DFT results

Task: estimate the r2SCAN result for Ti6N (P-31m).
Answer: E_form -0.61 eV atom⁻¹

Task: estimate the r2SCAN+U result for NiSO4 (Cmcm).
Answer: E_form -1.52 eV atom⁻¹
When it is measured, the formation enthalpy is -873 kJ/mol (orthorhombic, 298 K).